Computed values

Within MACE-MPA-0 (machine-learned potential), VRuNiGa (I-4m2, #119) is found to have a bulk modulus of 191 GPa. HgIn2PbCl4 (C2/m) was studied in PET-OMat-S+D3(BJ) (machine-learned potential), where its bulk modulus equals 19 GPa. Within DFT-PBEsol, TlHgInBr3Cl3 (P1, #1) is found to have a bulk modulus of 15 GPa. Ir3Rh5 (P4/mmm, #123) was studied in MACE-MPA-0 (machine-learned potential), where its bulk modulus equals 347 GPa. Within MACE-MPA-0 (machine-learned potential), In2Al3PAs4 (Cm, #8) is found to have a bulk modulus of 71 GPa. Within MACE-MPA-0 (machine-learned potential), AlInV2O8 (C2/m, #12) is found to have a bulk modulus of 88 GPa. Within DFT-r2SCAN, BaPb2SrO4 (Cmmm, #65) is found to have a bulk modulus of 92 GPa. Hf2Fe3Sn (P6_3/mmc, #194) was studied in PET-OMat-S (machine-learned potential), where its bulk modulus equals 128 GPa. Within PET-OMat-S+D3(BJ) (machine-learned potential), BeCdSi2P4 (I-4, #82) is found to have a bulk modulus of 89 GPa. RuNiSi (P3m1, #156) was studied in DFT-PBEsol, where its bulk modulus equals 258 GPa. Sr2IrN2 (I4/mmm, #139) was studied in DFT-PBEsol, where its bulk modulus equals 78 GPa. Hf2ZrN4 (Cmcm, #63) was studied in PET-OMAD-S (machine-learned potential), where its bulk modulus equals 243 GPa. Within DFT-PBEsol, SrRhZn (Pnma, #62) is found to have a bulk modulus of 72 GPa. Zr2PdGa (P4/mmm, #123) was studied in SevenNet-l3i5 (machine-learned potential) (remark: doubtful: it relaxed to a cell whose proportions differ from the given one's by over 8%), where its bulk modulus equals 123 GPa. Within EAM (force field), Ti2Ag5 (I4/mmm) is found to have a bulk modulus of 98 GPa. SrMgLaIn (F-43m) was studied in DFT-PBEsol, where its bulk modulus equals 36 GPa.